monoclinic VGaO4 (space group No. 12)
functional: PBEsol
mean electronic relative permittivity: 5.628
long-wavelength refractive index (mean over directions): 2.372

orthorhombic PbSnSi2O8 (space group No. 65)
functional: PBEsol
remark: doubtful
mean electronic relative permittivity: 4.956
long-wavelength refractive index (mean over directions): 2.226

monoclinic ordered Cd0.5Zn0.5Se0.25Te0.75 (space group No. 8), constrained to the Mg2Zn2SeTe3 lattice
functional: PBEsol
remark: doubtful
mean electronic relative permittivity: 8.949
long-wavelength refractive index (mean over directions): 2.991

tetragonal GaBiAg2Te4 (space group No. 82)
functional: EV93
mean electronic relative permittivity: 10.37
long-wavelength refractive index (mean over directions): 3.220